First-principles data

Task: estimate the HSE06 on r2SCAN geometries result for an O atom (bonded to 1 Ga and 3 Zn; 3.64 Å from the defect) at an O vacancy (charge +2; the missing O was bonded to 2 In and 1 Ga; nearest metals In at 2.3 Å, In at 2.4 Å, Ga at 2.6 Å, Zn at 3.4 Å and Ga at 3.5 Å) in amorphous oxide with a metal composition of In:Ga:Zn = 3:1:2 (remark: such values missed their lab check; a learned potential made the glass).
Answer: ¹⁷O quadrupolar coupling constant C_Q 0.76 MHz

Task: estimate the rev-vdW-DF2 result for SiICH3 adsorbed on Si-terminated Mo5Si3(110).
Answer: q_Bader(ads) -0.15 e, adsorption-induced work function change at a coverage of one adsorbate per 1.01 nm² 0.12 eV and highest adsorbate normal-mode frequency (harmonic approximation) 3017 cm^-1

Task: estimate the r2SCAN+rVV10//rev-vdW-DF2 result for the reaction AlH(acac)* → Al(acac)* + H* on Al/Ni-terminated NiAl(110) (acac: acetylacetonate) (remark: the same calculation in rev-vdW-DF2 missed its lab check).
Answer: energy barrier for the surface reaction from the adsorbed initial state 0.12 eV

Task: estimate the r2SCAN-D4//ωB97X-D3(BJ) result for the gas-phase dissociative ionization e⁻ + TiCl4(NCMe) → TiCl3(NCMe) + Cl⁺ + 2 e⁻ (NCMe: acetonitrile) (remark: not checked against measurements).
Answer: thermodynamic threshold energy at 0 K 16.49 eV

Q: What does ωB97X-D3(BJ) give for the pre-reactive complex in the gas-phase reaction of HN(CH3)2 with Si(OCH3)(OSiH3)3 to give Si(OH)(OSiH3)3 and N(CH3)3 (singlet; second reactant: a molecular model of a methoxy group; surface modeled: silica)?
A: The S_rel (298 K, 1 bar, separated reactants as zero) is -190.8 J/(mol K) and the Hirshfeld fragment charge (first reactant) is 0.10 e.

Task: estimate the r2SCAN-D4//PBE0-D3(BJ) result for the gas-phase reaction Si(NMe2)4 → SiH(NMe2)3 + MeN=CH2 (remark: not checked against measurements).
Answer: heat of reaction at 298 K (ΔH, negative if exothermic) 165.7 kJ mol⁻¹

Task: estimate the PBEsol on r2SCAN geometries result for slip by 1/2[1-11] on (110) in RuTi (space group Pm-3m) (remark: not checked against measurements).
Answer: unstable stacking energy, atoms relaxed only perpendicular to the fault plane 1821 mJ/m² and generalised stacking fault energy at complete slip, with relaxation restricted to the normal direction 1288 mJ/m²

Task: estimate the r2SCAN meta-GGA result for a regular O atom near the interface of amorphous HfO2 on amorphous InGaZnO4 (5.6 Å into the amorphous HfO2 from interface 2, total charge +1, reaction: among the atoms of O-H, a step that breaks O-H and forms Zn-O, Hf-O, Hf-H and O-H) (remark: one path at one site in one model; a more direct path may be much lower; only H's modes are counted; not checked against measurements).
Answer: zero-point energy contribution to the forward reaction barrier for hydrogen (¹H) -0.140 eV, zero-point vibrational energy (ZPVE) correction to the forward barrier height, deuterium case -0.099 eV, zero-point energy correction to the reverse barrier for hydrogen -0.131 eV, ZPE(transition state) − ZPE(final state) for deuterium -0.093 eV, ZPE correction to the reaction energy (H) -0.008 eV and ZPE(final state) − ZPE(initial state), D isotope -0.006 eV

Q: What does rev-vdW-DF2//r2SCAN+rVV10 give for the reaction O-H* + Ru(tmm)(CO)3 → O-Ru(CO)3(tmm·H)* (Ru(tmm)(CO)3 = tricarbonyl(trimethylenemethane)ruthenium) at a full inhibitor layer of benzoic acid (bound by PhCOOH + OH* → C7H5O2* + H2O; 0.7 per nm²) on methylated a-SiO2 slab modeling SiOCH, bearing 2.8 Si-CH3 groups and 1.4 OH groups per nm² (A = 1.45 nm² per cell) (remark: not checked against measurements; one patch of a glass that a learned potential made; the slab may have a lower form)?
A: The saddle-point energy relative to the isolated reactants is 1.34 eV, the E_a from the adsorbed state is 1.89 eV, the change in transition-state energy due to the inhibitor (inhibited − uninhibited, most favorable site on each) is 0.88 eV and the energy change of reaction from isolated reactants to adsorbed products is 0.51 eV.

Task: estimate the r2SCAN+rVV10 on rescaled rev-vdW-DF2 geometries result for inward diffusion of H at the Ni/Si-terminated NiSi(111) surface (axes b < a < c, 1.3 H atoms/nm², from its most stable site up to 2.15 Å deep to that 2.15 to 4.3 Å deep) (remark: not checked against measurements).
Answer: overall energy barrier without zero-point correction 0.37 eV

Q: What does rev-vdW-DF2 give for Si(CH3)3(OCH(CH2N(CH3)2)(CH3)) adsorbed on Ni(111) (remark: this method missed its lab check on binding energies)?
A: The harmonic Gibbs free energy of adsorption at 10 Pa and 200 °C is 0.05 eV, the harmonic Gibbs free energy of adsorption at 10 Pa and 300 °C is 0.36 eV and the harmonic Gibbs free energy of adsorption at 10 Pa and 400 °C is 0.66 eV.

Task: estimate the r2SCAN meta-GGA result for O replacing As next to B replacing Ga in gallium monoarsenide (GaAs) (charge +1, atom: B with 1 O at 1.32 Å and 2 As at 2.15 Å, part of the defect).
Answer: net Bader charge on B in the ground state 1.20 e

Measurements on Ni4B3 (Pnma) find a formation enthalpy of -179.1 kJ/mol (orthorhombic, 298 K).
Task: estimate the RPBE//rev-vdW-DF2 result for Ni4B3 (space group Pnma) (remark: not checked against measurements).
Answer: enthalpy of formation -0.27 eV atom⁻¹

Q: What does r2SCAN+rVV10 give for the Au(111)/wz-ZnO(0001)/Au(111) heterostructure under short-circuit conditions (monodomain ferroelectric 8 cation layers thick, fcc Au constrained to its in-plane lattice, abrupt interfaces) (remark: not checked against measurements; an electrode reconstructed; carriers spilled into the film in r2SCAN+rVV10, so barriers and fields reflect a pinned band edge, not the interface)?
A: The normalized out-of-plane polarization P/P_bulk in the middle of the film is 98 %.

Q: What does RPBE ΔSCF on r2SCAN+rVV10 geometries give for an F atom (bonded to C; F-C 1.35 Å; one of 3 alike) of intact adsorbed hexafluoroacetylacetone (enol) on adsorbate-free Ru(0001) (θ = 0.99 nm⁻²) (remark: its lab check passed, but had no case like this)?
A: The Fermi-referenced F 1s XPS binding energy calibrated to a single measured peak is 687.09 eV.

Task: estimate the HSE06 hybrid DFT result for an O vacancy with added NH near the interface of amorphous SiO2 on amorphous InGaZnO4 (6.4 Å into the amorphous InGaZnO4 from interface 1) (remark: one site in one model; the passivant doesn't stay bonded at the defect; this method missed its lab check).
Answer: isotropic part of the 14N hyperfine tensor at the atom with the largest spin, charge state +4 19.1 MHz